crystal & symmetry & system & theory & remark & result \\
\hline
indium tin selenide (In$_2$SnSe) & I$\bar{4}$2d & - & DFT (r2SCAN) & - & formation energy -0.31 eV per atom \\
intermetallic Sc$_2$Ti$_3$Ir & R$\bar{3}$m & - & HISS & - & lowest optical phonon at the zone centre (negative if imaginary) 105.1 cm⁻¹ \\
Zn$_3$Hg$_3$Se$_4$Te$_2$ & Cm & - & Stillinger-Weber (force field) & - & bulk modulus 58 GPa \\
Hg$_2$Be$_2$STe$_3$ & Pmm2 & - & DFT (PBEsol) & - & volume 25.6 Å³ per atom \\
HfTi3Zn2 & P4mm & - & r2SCAN+SOC & - & formation energy -0.18 eV per atom \\
intermetallic TiNb$_5$ & Cmmm & at 2.5 gigapascals & HSE03 & - & volume 17.4 Å³ per atom \\
intermetallic LiHfPtIn & F$\bar{4}$3m & - & PET-OMAD-S (machine-learned potential) & without LO-TO splitting & highest zone-center phonon 372 cm⁻¹ \\
In$_3$As$_2$Sb & I$\bar{4}$m2 & - & DFT (PBEsol) & - & formation energy -0.14 eV per atom \\